Computed values

According to LAK on r2SCAN geometries, an O atom (bonded to 2 Ga and 1 Zn at 1.81 to 2.25 Å) in amorphous InGaZnO4 of low density (5.24 g/cm³) (defect-free, quenched sample 2) (remark: such values missed their lab check; a learned potential made the glass) has an electric quadrupole coupling constant C_Q of the O-17 nucleus of 5.14 MHz.